DFT results

Task: estimate the RPBE//r²SCAN+rVV10 result for the etch step (*O)SiF3 + PF3(g) → *OPF2 + SiF4(g) (PF3 breaking the last Si-O back bond; once the site has reacted with 1 HF) on OH-terminated α-quartz SiO2(0001) (geminal silanols, 9.7 OH/nm²) (simulation box with 1.44 nm² in-plane area) (remark: r2SCAN+rVV10 missed its lab check on barriers).
Answer: activation barrier relative to the adsorbed reactants 3.48 eV, ΔE‡ measured from the separated reactants 3.66 eV, reverse activation barrier with respect to the adsorbed final state 3.47 eV and max(E_later − E_earlier) over all pairs of states on the reaction pathway, desorption included 3.66 eV